DFT results

* Th8Al4H11 in P-42m: r²SCAN unscreened plasma energy of the conduction electrons 1.38 eV, ħω of the lowest plasmon 14.75 eV, LSPR quality factor −ε′/ε″ (λ = 633 nm) 0.27, solar absorptivity of the opaque material 39 %, visible light transmittance of a 10 nm film 24 %, width of the energy range where the principal components of Re ε differ in sign 0.00 eV
* VFeCo4Ga2 in R-3m: r²SCAN magnetic moment per atom 0.0 Bohr magnetons per atom
* NiPt3B in C2/m: r²SCAN cell volume per atom 13 Å³/atom
* VOCl in Pmmn: r2SCAN+U+rVV10 magnetic moment per atom 0.0 Bohr magnetons per atom
* Li4Sn3O8 in R-3m: r2SCAN shifted to the HSE06 gap ordinary index n_o at 589 nm (E ⊥ c) 1.84, refractive index at 589 nm for light polarized along c 1.77
* HfMnCu4 in F-43m: r²SCAN volume-normalized absorption cross section of a small nanosphere in water (400–700 nm) 16 μm²/μm³, volume-normalized absorption cross section of a small nanosphere in water (700–1350 nm) 5.3 μm²/μm³
* YSCl in Pmmn: r2SCAN+rVV10 distance to the convex hull 13 meV atom⁻¹, atomisation energy per atom 5.46 eV per atom, D_calc 3.27 g/cm^3
* Mn2Pd6B in P4/mmm: r²SCAN magnetic moment on the manganese atom 4.31 μ_B
* BaVTe3 in Cmc21: r2SCAN+rVV10 DOS at the Fermi level 0.30 per eV per atom
* MnNi2 in Cmcm: r²SCAN optical dielectric constant (real part, 633 nm) -3.2, imaginary part of the dielectric function at 633 nm 22
* BaPdAuGa2 in P4/nmm: r²SCAN formation enthalpy -0.7 eV per atom
* MgMn6Nb4O18 in P3: r2SCAN+U electron effective mass in the ab plane 5.5 m₀